Simulation summary

- BaTeF6 in Fdd2: optB88-vdW (remark: doubtful) hole conductivity effective mass (directional harmonic mean) 6.062 m0
- scandium aluminate in R32: DFT (PBE) (remark: doubtful) hole conductivity effective mass (directional harmonic mean) 1.799 m0
- cubic cesium tin bromide: DFT (PBEsol) (remark: doubtful: the gap is so narrow that the bands may be inverted) hole conductivity effective mass (directional harmonic mean) 0.029 m0
- ordered Mg0.25Cd0.5Zn0.25S in Pmmm: DFT (r2SCAN) (remark: doubtful) hole conductivity effective mass (directional harmonic mean) 0.395 m0
- hexagonal La2O3 in P-3m1, -2% uniaxial strain along [1-100]: DFT (PBE) (remark: doubtful) hole conductivity effective mass (directional harmonic mean) 1.636 m0
- Mg2TiGeO6 in R3: SCAN hole conductivity effective mass (directional harmonic mean) 1.575 m0
- AlB3N4 in Imm2: DFT (LDA) (remark: doubtful) hole conductivity effective mass (directional harmonic mean) 1.121 m0
- BaTi2SnO6 in P4/mmm, on the lattice of SrTi2SnO6: DFT (PBEsol) (remark: doubtful) hole conductivity effective mass (directional harmonic mean) 0.789 m0
- cubic CaZrO3 in Pm-3m: MS2 (remark: doubtful) hole conductivity effective mass (directional harmonic mean) 1.295 m0
- PbCa2F6 in P-3m1: GLLB-SC hole conductivity effective mass (directional harmonic mean) 2.455 m0
- B6N5P in Cm: GFN1-xTB (tight binding) (remark: doubtful) hole conductivity effective mass (directional harmonic mean) 0.594 m0
- Cs4HfGeCl12 in R-3m: DFT (PBEsol) (remark: doubtful) hole conductivity effective mass (directional harmonic mean) 2.388 m0